First-principles data

tantalum tin platinum selenide TaSnPt₂Se₈ (Pm), neutral point defect Ta(Pt) (site 1 of 2), 24-atom simulation cell, with respect to the elemental phases by r²SCAN+D3(BJ) => formation energy -1.14 eV
lanthanum cobalt ruthenium germanide La₂Co₃RuGe₄ (P4̄m2), neutral point defect V(Ge) (next to 2 Co and 2 Ru), 30-atom simulation cell, with respect to the elemental phases by r2SCAN meta-GGA => formation energy 3.12 eV
strontium palladium telluride SrPdTe (P6̄m2), neutral point defect V(Te) (site 2 of 2), 36-atom simulation cell, with respect to the elemental phases by PET-MAD-S 1.6 (machine-learned potential) => formation energy 3.67 eV
tantalum niobium vanadium nitride Ta₂Nb₂VN₅ (P6̄m2), neutral vanadium on the Ta site, 40-atom simulation cell, with respect to the elemental phases by GGA-PBEsol => formation energy 0.17 eV
IrIn5 (I4/mcm), neutral Ir vacancy, 24-atom cell, Ir-rich by DFT-LDA (remark: doubtful: it includes the strain energy of another functional's geometry) => formation energy 1.03 eV
Mg-Pt-Sn compound MgPt₆Sn (P4/mmm), neutral point defect V(Mg), 32-atom simulation cell, with respect to the elemental phases by GGA-PBEsol => formation energy 3.64 eV
antiperovskite TlCa₃N, neutral point defect Caᵢ, 40-atom simulation cell, with respect to the elemental phases by GGA-PBEsol (remark: doubtful) => formation energy 2.02 eV
La-Pd-Ag compound La₄PdAg₃ (Pmm2), neutral point defect V(Ag) (site 3 of 3), 32-atom simulation cell, with respect to the elemental phases by HSE06 hybrid DFT (remark: doubtful: it includes the strain energy of another functional's geometry) => formation energy 1.15 eV
BaCa4Zn (P4/mmm), neutral H interstitial, 24-atom cell, from the pure elements by r2SCAN meta-GGA => formation energy -0.84 eV
Zn₃HgS₃Se (R3m), neutral point defect Zn(Hg), 32-atom simulation cell, with respect to the elemental phases by GGA-PBEsol => formation energy -1.31 eV
tin platinum selenide SnPt₄Se₁₀ (P3̄m1), neutral point defect V(Se) (site 4 of 5), 45-atom simulation cell, with respect to the elemental phases by HSE06+D3(BJ) (remark: doubtful: it includes the strain energy of another functional's geometry) => formation energy 2.66 eV
Ti4Ir3 (P-1), neutral Ir vacancy (site 3 of 3), 28-atom cell, Ti-rich by PET-OMat-S (machine-learned potential) => formation energy 0.43 eV
Hf2GeSb (P63/mmc), neutral Sb-on-Ge antisite, 32-atom cell, from the pure elements by r2SCAN meta-GGA => formation energy 0.60 eV
platinum aluminum silicide PtAl₄Si (P4/mmm), neutral point defect V(Si), 24-atom simulation cell, with respect to the elemental phases by r²SCAN+rVV10 (remark: doubtful: it includes the strain energy of another functional's geometry) => formation energy 1.10 eV
Sn₂Hf₃S₂Se₈ (P3̄m1), neutral point defect V(Se) (site 3 of 4), 45-atom simulation cell, with respect to the elemental phases by PET-OMat-S+D3(BJ) (machine-learned potential) => formation energy 3.31 eV
Al₇P₂As₅ (Cm), neutral point defect V(Al) (site 5 of 7), 42-atom simulation cell, with respect to the elemental phases by r2SCAN meta-GGA => formation energy 5.19 eV